Computed values

With r2SCAN+U+rVV10 and HSE06, we obtain for MnPO₃F·2H₂O (P1̄) a maximum polar LO phonon wavenumber of 3672 cm^-1. With r2SCAN and r2SCAN+rVV10, we obtain for Ba₅Hf₄S₁₃ (I4/mmm) a maximum polar LO phonon wavenumber of 423 cm^-1. As measured, O2Pu (Fm-3m) has a zone-centre LO phonon of 578 cm⁻¹ (1LO Raman band, Raman spectroscopy). Calculations on fluorite O₂Pu with r2SCAN and HSE06 yield a maximum polar LO phonon wavenumber of 570 cm^-1. With DFT (r2SCAN), we obtain for O₉Pb₃Ti₂Zr (Pmm2) a maximum polar LO phonon wavenumber of 822 cm^-1. With r2SCAN and r2SCAN+rVV10, we obtain for Ag₂BaGeS₂Se₂ (C2) a maximum polar LO phonon wavenumber of 398 cm^-1. With DFT (r2SCAN), we obtain for perovskite O₃ScTb a maximum polar LO phonon wavenumber of 693 cm^-1. Calculations on åkermanite-type CoO₇Si₂Sr₂ with r2SCAN+U and HSE06 yield a maximum polar LO phonon wavenumber of 1070 cm^-1. Calculations on GeSb₂Te₄ (R3m) with r2SCAN and r2SCAN+rVV10 yield a maximum polar LO phonon wavenumber of 187 cm^-1. With r2SCAN and r2SCAN+rVV10, we obtain for BSe₃Tl₃ (P2₁/m) a maximum polar LO phonon wavenumber of 729 cm^-1. With DFT (r2SCAN), we obtain for CFKO₃Sr (P6̄m2) a maximum polar LO phonon wavenumber of 1519 cm^-1. Calculations on SrLaAgSeS2 (Cmcm) with r2SCAN and r2SCAN+rVV10 yield a maximum polar LO phonon wavenumber of 275 cm^-1. Calculations on Ca₃N₇P₃ (P2/c) with DFT (r2SCAN) yield a maximum polar LO phonon wavenumber of 1215 cm^-1. With DFT (r2SCAN), we obtain for CaO₂₄P₆Ti₄ (R3̄) a maximum polar LO phonon wavenumber of 1239 cm^-1. With r2SCAN+rVV10 and HSE06, we obtain for Al₂EuSe₄ (Cccm) a maximum polar LO phonon wavenumber of 413 cm^-1. With r2SCAN and HSE06, we obtain for Cl₄GdLi (I4₁/a) a maximum polar LO phonon wavenumber of 394 cm^-1. Calculations on Cu₂InO₄Y (P3̄m1) with DFT (r2SCAN) yield a maximum polar LO phonon wavenumber of 725 cm^-1.